Computed values

Calculations on an In atom (neighbours O at 2.13, 2.15, 2.15, 2.20, 2.22 and 2.42 Å; nearest metal Zn at 3.02 Å; 4.27 Å from the defect) at an O vacancy (charge +1; the missing O was bonded to 1 In, 1 Ga and 2 Zn; nearest metals Zn at 1.8 Å, Zn at 1.8 Å, In at 2.6 Å, Ga at 2.9 Å and Zn at 3.5 Å) in In-Ga-Zn oxide (amorphous, 5:1:6 metal atomic ratio) with HSE06 on r²SCAN geometries (remark: a learned potential made the glass; it may ionize in a larger cell; this form is never the stable one in HSE06) yield a N_s↑ − N_s↓ in the atom's PAW sphere of 0.002 electrons, an α minus β p-electron population in the atom's PAW sphere of 0.000 electrons and a d-projected spin population within the atomic PAW sphere of 0.000 electrons.
With DFT-HSE06, we obtain for wurtzite Al0.83Sc0.17N with Gd on 2.08% of the cation sites (stress-free, one quasi-random Al39Sc8GdN48 cell) (remark: the same calculation in r2SCAN+rVV10 missed its lab check) an ordinary component of the high-frequency dielectric tensor, E ⊥ c of 4.52 and an out-of-plane optical dielectric constant (parallel to c) of 4.69.